Simulation summary

compound & symmetry & system & theory & result \\
\hline
Cs$_{2}$SrCdCl$_{6}$ & Fm$\bar{3}$m & -1.6% biaxial strain in the (110) plane & r2SCAN+D4 & atomic volume 31.6 Å³ per atom \\
Na$_{2}$PtSe$_{2}$ & Cmc2$_{1}$ & +2.4% uniaxial strain along [010], other dimensions held & HSE06 & lowest optical phonon frequency at Γ (imaginary shown as negative) 17.57 1/cm \\